Computed values

## germanium disulfide (GeS2) (I-42d)
r²SCAN results
calculated density: 3.13 g/cm3
energy relative to the most stable decomposition products: 7 meV per atom
E_coh per atom: 3.66 eV atom⁻¹
measured: GeS2 (phase not stated): density = 2.94 g/cm³ (287 K), cohesive energy = 3.63 eV per atom (heats of formation)

## MgHg4Cd3 (I4/mmm)
r²SCAN results
calculated density: 10.73 g/cm3
energy relative to the most stable decomposition products: 30 meV per atom
DOS at the Fermi level: 0.37 per eV per atom

## TcGa2Sn (P42/mnm)
r2SCAN+rVV10 results
calculated density: 7.61 g/cm3
energy relative to the most stable decomposition products: 70 meV per atom
E_coh per atom: 4.18 eV atom⁻¹

## TaWN (P4/nmm)
r²SCAN results
calculated density: 16.88 g/cm3
E_coh per atom: 7.73 eV atom⁻¹
DOS at the Fermi level: 0.22 per eV per atom

## In2SnSe3 (P3m1)
r²SCAN results
calculated density: 6.03 g/cm3
E_coh per atom: 3.10 eV atom⁻¹
DOS at the Fermi level: 0.074 per eV per atom

## HgZnAsI (Pna21)
r2SCAN+rVV10 results
calculated density: 6.40 g/cm3
energy relative to the most stable decomposition products: 7 meV per atom
E_coh per atom: 2.06 eV atom⁻¹

## NHF6 (R3m)
r2SCAN+rVV10 results
calculated density: 2.59 g/cm3
energy relative to the most stable decomposition products: 21 meV per atom
E_coh per atom: 2.29 eV atom⁻¹

## TlCu2VTe4 (Cc)
r2SCAN+rVV10 results
calculated density: 6.48 g/cm3
E_coh per atom: 3.47 eV atom⁻¹

## Tb2Al (I4/mcm)
GGA-PBEsol results
calculated density: 7.43 g/cm3
energy relative to the most stable decomposition products: 102 meV per atom
DOS at the Fermi level: 1.14 per eV per atom

## 2H-tin disulfide
vdW-DF-cx results
calculated density: 4.45 g/cm3
energy relative to the most stable decomposition products: -48 meV per atom
measured: density = 4.5 g/cm³ (hexagonal)

## BiV2SbO8 (C2)
r²SCAN results
calculated density: 4.83 g/cm3
energy relative to the most stable decomposition products: 37 meV per atom
E_coh per atom: 5.14 eV atom⁻¹

## Pr4Zn3Si5 (P-6m2)
r²SCAN results
calculated density: 5.84 g/cm3
DOS at the Fermi level: 0.343 per eV per atom

## LaSm3O4Te2 (P4mm)
HSE results
calculated density: 7.25 g/cm3
energy relative to the most stable decomposition products: 5 meV per atom

## NiScO3 (P21/c)
r2SCAN+U results
calculated density: 5.25 g/cm3
energy relative to the most stable decomposition products: 45 meV per atom

## Rh2O3 (R-3c)
r²SCAN results
calculated density: 7.96 g/cm3
energy relative to the most stable decomposition products: 7 meV per atom
E_coh per atom: 4.75 eV atom⁻¹
measured: density = 8.2 g/cm³ (rhombohedral)

## LiGaGeSi4As2 (R3m)
r2SCAN+rVV10 results
calculated density: 3.59 g/cm3
energy relative to the most stable decomposition products: 59 meV per atom
E_coh per atom: 3.98 eV atom⁻¹

## Si3B3O9N (R32)
r²SCAN results
calculated density: 1.38 g/cm3
E_coh per atom: 6.55 eV atom⁻¹

## Cs4Te3Se2S (P1)
r2SCAN+rVV10 results
calculated density: 4.66 g/cm3
E_coh per atom: 2.91 eV atom⁻¹

## Mg3In2B2 (R-3m)
r²SCAN results
calculated density: 4.58 g/cm3
energy relative to the most stable decomposition products: 48 meV per atom
E_coh per atom: 3.29 eV atom⁻¹
DOS at the Fermi level: 0.29 per eV per atom

## Zr3B4N (R-3m)
r²SCAN results
calculated density: 6.39 g/cm3
energy relative to the most stable decomposition products: 34 meV per atom
DOS at the Fermi level: 0.20 per eV per atom

## pyrochlore-type tungsten trioxide
r²SCAN results
calculated density: 5.73 g/cm3
energy relative to the most stable decomposition products: 50 meV per atom
E_coh per atom: 6.39 eV atom⁻¹
measured: WO3 (P21/c): density = 7.16 g/cm³ (specific gravity), cohesive energy = 2439.8 kJ/mol, or 6.3217 eV per atom (enthalpy of atomisation at 298.15 K)

## ZrTaCN (P4/nmm)
r²SCAN results
calculated density: 10.66 g/cm3
E_coh per atom: 7.77 eV atom⁻¹
DOS at the Fermi level: 0.347 per eV per atom

## TiVH3 (R3m)
r²SCAN results
calculated density: 4.34 g/cm3
energy relative to the most stable decomposition products: 82 meV per atom
E_coh per atom: 3.63 eV atom⁻¹
DOS at the Fermi level: 0.22 per eV per atom

## Li2TiS3 (Fddd)
r²SCAN results
calculated density: 2.67 g/cm3
energy relative to the most stable decomposition products: -38 meV per atom
E_coh per atom: 4.33 eV atom⁻¹